Calculated properties

Compound  Symmetry  System  Method  Result
In2GaTe2Se  P3m1  Ge substituting for Ga, 1 in 4  PBEsol  lattice constant a 4.212 angstrom; c 10.24 angstrom; average nearest-neighbor distance at the 6-coordinate dopant site 2.895 angstrom; volumetric strain based on volume per atom 0.132 %
B2 IrAl  Pm3̄m  Va_Al⁰, 32-atom supercell, Al-rich conditions  PBEsol  E_form 2.11 eV
orthorhombic Ga₂Al₂SbAs₃  Fmm2  -  PBE  formation energy per atom -0.34 eV per atom
tetragonal Ca₂Ni₆P₅  I4/mmm  -  PW91  N(E) within ~0.4 eV of EF 0.550 states/eV per atom